DFT results

r²SCAN on HSE06 geometries run on wurtzite AlN (P63mc, No. 186), S_N–Ga_Al center, charge 0, spin 1/2, about Cs symmetry, nucleus: N with 3 Al at 1.86 to 1.88 Å and 1 Ga at 1.97 Å, 1.97 Å from the atom with the most spin (remark: in a test radical the isotropic part was over 25% off the all-electron value) finished: isotropic ¹⁴N hyperfine coupling a = 40.7 MHz, axial ¹⁴N hyperfine coupling b (A∥ = a + 2b) = 2.83 MHz